We ran r²SCAN with HSE06's shift on amorphous Al22.7Si18.6O34.1N24.7 (remark: a learned potential made the glass) and found that its calculated Tauc band gap is 5.05 eV and its RI at 633 nm is 1.815. We ran r²SCAN+rVV10 on amorphous Ta-W-O (cation ratio Ta:W = 67:33) (remark: a learned potential made the glass) and found that its density is 6.607 g/cm^3, its Young's modulus is 64.7 GPa, its average cation coordination is 5.40, its average bond length is 1.922 Å and its energy of formation ΔE_f is -2.72 eV per atom. We ran r²SCAN on amorphous tantalum-tungsten-silicon-nitrogen (68 at.% Ta, 6 at.% W, 16 at.% Si and 10 at.% N) (remark: a learned potential made the glass) and found that its density is 14.32 g/cm^3, its mean number of nearest neighbours is 11.8, its average bond length is 2.859 Å and its energy of formation ΔE_f is -0.278 eV per atom. When amorphous germanium-selenium (41 at.% Ge and 59 at.% Se) is calculated with r²SCAN (remark: a learned potential made the glass), the low-frequency dielectric constant is 13.6.